We ran PET-OMat-S (machine-learned potential) on C2SiTa (P3m1, no. 156) and found that its Hill-averaged shear modulus GH is 82.95 GPa, its polycrystalline Young's modulus (Hill) is 217.4 GPa, its elastic stiffness constant C11 is 336.1 GPa, its elastic stiffness constant C12 is 103.2 GPa, its elastic stiffness constant C13 is 110.5 GPa and its elastic stiffness constant C33 is 409.7 GPa.